At the r²SCAN level, Zr4V4Ge3Si (Cmcm) shows a net moment of 0.00 μB/atom.

According to r²SCAN+U, Cu₃Nb₇O₁₉ (P2₁, monoclinic) has a theoretical band gap of 1.45 eV.